HSE06+D3(BJ) predicts that AuNO2F6 (P2/m) has a B_0 of 15 GPa.